Calculated properties

PBEsol+DMFT run on Heusler Co2MnGa (Fm-3m), Al substituting for Co, 1 in 16 finished: largest lasting moment of a d shell in the paramagnet = 3.265 μB, largest instantaneous moment of a d shell = 3.482 μB
DFT (PBEsol) run on A15 V₃Pd finished: density of states within about 0.4 eV of the Fermi level = 1.337 states/eV per atom, shear modulus (Hill average) = 85.08 GPa, Young's modulus (Hill average) = 225.6 GPa, elastic constant C11 = 378.3 GPa, elastic constant C12 = 134.3 GPa, elastic constant C44 = 66.61 GPa
vdW-DF2 run on K₆O₂Se (P3̄1m, #162) (remark: doubtful: it includes the strain energy of another functional's geometry) finished: energy of formation = -1.29 eV per atom
PBEsol+D3 run on SnO₂ (Pnma, #62), (001) facet, 11.3 Å thick finished: ionization potential = 8.13 eV [measured: SnO2 (P42/mnm): ionisation energy 8.6 eV]
HSE06 hybrid DFT run on Ti₂Al (P6̄2m, #189), (101̄0) facet, 13.0 Å thick (remark: doubtful: it includes the strain energy of another functional's geometry) finished: surface energy = 1.91 J/m²
DFT-LDA run on Ca₅Zn₂Al (Fmmm, #69), Hg_Zn defect, substitution level 1/8 (remark: doubtful: it includes the strain energy of another functional's geometry) finished: substitution energy = -0.88 eV
SOGGA run on ordered ZrSe₀.₂₅S₀.₇₅ (I4mm, #107) finished: density of states within about 0.4 eV of the Fermi level = 0.595 states/eV per atom
DFT (PBEsol) run on NiPt (C2/m, #12), Ag_Ni defect (next to 4 Ni and 8 Pt), substitution level 1/16 (remark: doubtful: it relaxed to a cell whose proportions differ from the given one's by over 8%) finished: density of states within about 0.4 eV of the Fermi level = 1.462 states/eV per atom, spin polarisation near the Fermi level = -39.03 %, net spin moment of the cell = 14.52 μB, largest spin moment on one atom = 0.753 μB